crystal  symmetry  theory  shortest distance from Tl to another atom [Å]
TlAlF4  C2/c, #15  DFT-PBEsol  2.670